Q: What does DFT (r2SCAN) give for NiPtCu in Imm2?
A: The EFG asymmetry parameter η at the Ni site is 0.79, the main component Vzz of the EFG tensor at Pt is -10.8 ×10²¹ V/m² and the EFG asymmetry parameter η at the Pt site is 0.37.

Q: What does DFT (r2SCAN) give for Sc3FeAu2 in P4/mmm?
A: The spin wave (SW) bandwidth WSW is 798 meV and the largest spin-wave velocity is 74 km s⁻¹.

Task: estimate the DFT (r2SCAN) result for Y2P4O13 in C2221.
Answer: 1D u_rms(Y) at 298 K 0.075 Å, 1D u_rms(P) at 298 K 0.077 Å and 1D u_rms(O) at 298 K 0.111 Å

Q: What does DFT (r2SCAN) give for Cu3Al in P63/mmc?
A: The width of the hyperbolic region is 0.00 eV.